First-principles data

Task: estimate the DFT-LDA result for an isolated sheet of ordered Sn₀.₅Ge₀.₅S₂ (P2/m) (2 layers).
Answer: ionization energy 6.63 eV

Task: estimate the DFT-LDA result for an isolated sheet of CrCl₃ (C2/m) (2 layers).
Answer: ionization energy 6.60 eV

Q: What does HSE06@PBE give for the BiNbO₄ (010) surface (P2/c) (17.2 Å film)?
A: The ionization energy is 7.69 eV.

Task: estimate the r²SCAN result for the In₂GaSb₃ (100) surface (I-4m2) (9.2 Å film).
Answer: ionization energy 4.76 eV

Task: estimate the GGA-PBE result for the AlNbO₄ (010) surface (Pbcn) (5.6 Å film).
Answer: ionization energy 7.44 eV

Q: What does r²SCAN give for the Ga₂CO (11-20) surface (R3m) (4.9 Å film)?
A: The ionization energy is 5.08 eV.

Task: estimate the RPBE result for the (11-20) surface of NaFeO2 (R-3m) (4.3 Å film).
Answer: ionization energy 3.11 eV

Q: What does HSE06@PBE give for a (110) film of InSb (about 12 Å thick, with As for the outermost Sb)?
A: The ionization energy is 4.89 eV.

Q: What does GGA-PBEsol give for an isolated sheet of ordered Mo₀.₂₅W₀.₇₅Se₁.₅Te₀.₅ (remark: doubtful)?
A: The ionization energy is 4.86 eV.

Task: estimate the GGA-PBEsol result for the (010) surface of PbZnS2 (Cm) (7.6 Å film) (remark: doubtful: the cells may differ in a second way, such as a distortion that only some of them made, so their differences needn't come from the stated change).
Answer: ionization energy 5.30 eV

Q: What does DFT-LDA give for the beta-InGaO₃ (001) surface (17.9 Å film)?
A: The ionization energy is 6.87 eV.

Q: What does HSE06@PBE give for the PbGeO₃ (001) surface (C2/m) (6.7 Å film)?
A: The ionization energy is 6.73 eV.

Q: What does DFT-LDA give for the InGa₄AlN₆ (010) surface (Cm) (9.8 Å film)?
A: The ionization energy is 6.27 eV.

Q: What does GGA-PBEsol give for the (11-20) surface of C2Si (P3m1) (5.9 Å film)?
A: The ionization energy is 5.13 eV.

Task: estimate the PBE0@PBE result for the alpha-NaS (10-10) surface (P-62m) (17.6 Å film).
Answer: ionization energy 4.75 eV

Q: What does GGA-PBEsol give for the (010) surface of Ga3AlN2P2 (Cm) (5.3 Å film)?
A: The ionization energy is 5.40 eV.